Simulation summary

crystal, symmetry, system, theory, remark, result, expt.
BiRhF₆, "R-3, no. 148", -, DFT-r2SCAN, without LO-TO splitting, maximum zone-center phonon frequency (no LO-TO splitting) 561 cm⁻¹, -
Ca₂RhHfO₆, "P2₁/c, no. 14", at 300 K, DFT-r2SCAN, -, lattice heat conductivity 5.9 W/(m·K); isotopically pure κ_ph 5.9 W/(m·K); lattice thermal conductivity at a grain size of 100 nm 3.9 W/(m·K); phononic thermal diffusivity 2.1 mm²/s; constant-volume heat capacity 2.76 MJ/(m³ K); heat-capacity-weighted anharmonic phonon linewidth as a percentage of frequency 1.8, -
CaCoSi₂O₆ pyroxene, -, at 600 K, r2SCAN+U, -, upper cut-off frequency enclosing 50% of the integrated spectral thermal conductivity κ(ω) for 100 nm grains 112 cm⁻¹; upper cut-off frequency enclosing 90% of the integrated spectral thermal conductivity κ(ω) for 100 nm grains 476 cm⁻¹, -
CaNi₃Ga₂, "P6/mmm, no. 191", -, DFT-r2SCAN, -, ω_p 4.9 eV; root-mean-square Fermi velocity 0.69 ×10⁶ m/s; Fermi-level density of states g(E_F) summed over spin 0.29 per eV per atom; dimensionless electron–phonon coupling (EPC) strength λ 0.23; λ_tr 0.25; phonon energy ħω where cumulative λ_tr(ω) reaches λ_tr/2 14 meV, -
CuNiV₄O₁₂, "C2, no. 5", -, r2SCAN+U, -, F_vib including zero-point energy at 50 K 74 meV atom⁻¹; F_vib including zero-point energy at 100 K 72 meV atom⁻¹; F_vib including zero-point energy at 200 K 62 meV atom⁻¹; F_vib including zero-point energy at 298 K 45 meV atom⁻¹; F_vib including zero-point energy at 600 K -42 meV atom⁻¹; F_vib including zero-point energy at 1000 K -211 meV atom⁻¹, -
La₅Pb₃P, "P6₃/mcm, no. 193", -, r2SCAN+SOC, "The undoped crystal's own electrons and holes change the coefficient by 10 μV/K or more up to 10²⁰ per cm³ at 300 K, up to 10²¹ at 600 K and up to 10²¹ at 900 K, and the second set's often at heavier doping and lower temperature too. Those values, of which some even have their sign reversed, hang on the gap, and on giving electrons and holes the same relaxation time. r2SCAN can close a real gap. HSE06 gives these bands no gap", intrinsic thermopower at 300 K with a scattering rate proportional to the density of states -8 uV/K; intrinsic thermopower at 600 K with a scattering rate proportional to the density of states 2 uV/K; intrinsic thermopower at 900 K with a scattering rate proportional to the density of states -10 uV/K, -
Ca₂CoSi₂O₇, "P-42₁m, no. 113", -, DFT-HSE06, -, ion-clamped dielectric constant 2.83; refractive index (RI) 1.68; birefringence Δn 0.022; optical reflectivity at photon energies below E_g 0.065; electronic polarizability α_e 13.9 Å³ per formula unit, "refractive index 1.6764 (at 589 nm, greatest principal value)"
LaCo3O6, C2/m, at 600 K, r2SCAN+U, -, intragranular κ_lat along the a axis (grain size 100 nm) 17 W/(m·K); b-axis κ_ph within one 100 nm crystallite 14 W/(m·K); lattice thermal conductivity κ_L of an individual 100 nm crystallite along the c axis 4.4 W/(m·K), -
RbSmO2, R-3m, at 600 K, DFT-r2SCAN, -, median group velocity v_g of the heat carriers in the direction of maximum thermal conductivity 2.1 km/s; median lifetime of the phonons responsible for heat conduction along the easiest heat-flow direction 2.8 ps, -
ErSCl, "Pmmn, no. 59", holes, DFT-HSE06, -, (PF/τ)_max (300 K) 14 ×10¹⁰ W/(m K² s); (PF/τ)_max (600 K) 31 ×10¹⁰ W/(m K² s); (PF/τ)_max (900 K) 48 ×10¹⁰ W/(m K² s), -
Ba₂Ge₂Se₅, "Pnma, no. 62", -, r2SCAN+rVV10, -, phonon cutoff frequency 308 cm⁻¹; highest zone-center longitudinal optical phonon frequency 308 cm⁻¹; centroid of the phonon DOS 126 cm⁻¹; Debye temperature θ_D from the average phonon frequency 241 K; largest phonon DOS gap 35 cm⁻¹; zero-point energy 23.4 meV atom⁻¹, -
CuH₁₀C₁₀P₂O₂I, "C2, no. 5", -, r2SCAN and r2SCAN+rVV10, signs depend on the cell's orientation, lattice-mediated part of the Pockels coefficient r32 0.64 pm/V; lattice-mediated part of the Pockels coefficient r61 -0.10 pm/V; lattice-mediated part of the Pockels coefficient r12 -0.27 pm/V; lattice-mediated part of the Pockels coefficient r22 -0.91 pm/V; lattice-mediated part of the Pockels coefficient r41 -0.16 pm/V; lattice-mediated part of the Pockels coefficient r63 -0.17 pm/V, -